Computed values

vdW-DF2 gives MnPt3 (#123) (remark: not the ground state) a DOS near EF (about ±0.4 eV) of 0.881 states/eV per atom and a largest atomic spin magnetic moment of 3.915 μB. In experiments on MnPt3 (Cu3Au type, Pm-3m), the ordered moment is 3.6 μB (for Mn, 77 K, neutron diffraction and magnetization). DFT (r2SCAN) predicts that MnVP2 (Pmn21) (-3% uniaxial strain along [100]) has a DOS near EF (about ±0.2 eV) of 0.722 states/eV per atom. PBE+D3(BJ) gives MoReS4 (#187) (P = 0.5 GPa) a relative volume variation of -0.963 %. DFT-PBEsol gives CaMgZn4As4 (P2/m) (-3.6% biaxial strain in the (001) plane) a longest Zn–X distance (X = first-shell neighbor) of 2.910 Å and an out-of-plane strain ε⊥ for the (001) orientation of 2.551 %. SevenNet-0 (machine-learned potential) gives ScGaAl2O6 (R3) (remark: without LO-TO splitting) a highest phonon wavenumber at q = 0 (without LO–TO splitting) of 682 cm^-1. PBE+U gives Zn2SeTe (Pmn21) (Pm order with 50% unlike pairs) (remark: doubtful: it includes the strain energy of another functional's geometry) an energy difference ΔE with respect to the P3m1 ordered configuration of -5.896 meV/atom. DFT-PBEsol predicts that rocksalt yttrium nitride has a volumetric mass density of 5.973 g/cc, an average distance from each atom to its closest neighbor of 2.428 Å, an a of 4.855 Å and an average of the 6 shortest interatomic distances from the N site of 2.428 Å. In the lab, YN (Fm-3m) shows a density of 5.9 g/cm³ (cubic, theoretical (fully dense) density) and a = 4.877 Å (NaCl type, 296 K). DFT (r2SCAN) gives YScSi2O7 (#5) an E_f of -3.5 eV atom⁻¹.